Computed values

HSE06 hybrid DFT run on V_Si near the interface of HfO2 over SiO2 on Si(001), 4-fold Si-coordinated site in Si, 1.7 Å away from interface 1, where the upper Si(001) face meets SiO2 (remark: one site in one model; one charge is only metastable; includes a wider rearrangement of the stack; not converged with the cell's size; this method missed its lab check) finished: transition level above valence band of Si (-1/-2) = 1.18 eV, transition level below conduction band of Si (-1/-2) = -0.05 eV, transition level above valence band of amorphous SiO2 (-1/-2) = 5.14 eV, transition level below conduction band of amorphous SiO2 (-1/-2) = 2.34 eV, transition level above valence band of amorphous HfO2 (-1/-2) = 4.38 eV, transition level below conduction band of amorphous HfO2 (-1/-2) = 1.17 eV
TASK run on Pt on Si's site near the interface of SiO2 on Si(001) (model 3), located in Si, interface 1 at a distance of 3.4 Å (remark: one site in one model) finished: transition level above valence band of Si (0/-1) = 0.66 eV